We ran DFT (PBEsol) on the point defect P_Te in ordered ZnS₀.₇₅Te₀.₂₅ (Amm2) (substitution level 1/4) and found that its ΔE_sub is 0.55 eV. When In3Al4P2As5 (Cm) is calculated with MACE-MPA-0 (machine-learned potential), the formation energy from the elements is -0.38 eV atom⁻¹. When Se substituting for Si in Mg2Si (Fm-3m) (1 in 16) is calculated with SCAN (remark: doubtful), the total spin moment ms of the cell is 0.181 Bohr magnetons and the largest atomic spin magnetic moment is 0.002 Bohr magnetons. When the Cs₂AgCuO₄(010) surface (Amm2) (5.2 Å thick) is calculated with HISS, the valence band maximum below the vacuum level is 4.86 eV.